| compound | symmetry | method | formation energy [eV/atom] |
|---|---|---|---|
| CsGeSbCl6 | P312 | DFT-HSE06 | -1.13 |
| Cs2Ag3FeO4 | Ibam | PBE+U | -0.94 |